Simulation summary

[HSE06] ZrWTi3C5 (#160): N(E) within ~0.4 eV of EF = 0.184 states/eV per atom
[HSE06] delafossite PtCoO2, Ca(Pt), 25% Ca: N(E) within ~0.4 eV of EF = 0.051 states/eV per atom
[HSE06] Rb3MnH5 (#140) (remark: not the ground state): length of lattice vector a = 7.962 angstrom, length of lattice vector c = 12.15 angstrom
[HSE06] SnGeO4(001) surface (#12), 7.4 Å film: EA = 5.2 eV
[PBEsol] Heusler ZrNi2In(110) surface, 6.6 Å film: WF = 4.0 eV
[PBEsol+SOC] dinickel orthosilicate spinel, Zr(Ni), 1 in 16: total magnetization of the cell = 27.96 Bohr magnetons, largest atomic spin magnetic moment = 1.534 Bohr magnetons, largest absolute orbital contribution to an atom's magnetic moment = 0.156 Bohr magnetons
[HISS] Sn4PtS3Se7 (#8), free-standing 2D crystal, 2 layers: calculated lowest direct band-gap energy E_dir = 1.729 eV, hole effective mass (harmonic mean over directions) = 0.515 m₀
[HSE06] Li2AgVS3Se (#8) (remark: doubtful): hole effective mass (harmonic mean over directions) = 1.274 m₀